DFT results

## rhombohedral ScBi2AlO6 [R3]
PBEsol results
calculated widest gap near the Fermi level: 2.890 eV
calculated gap between filled and empty levels: 2.890 eV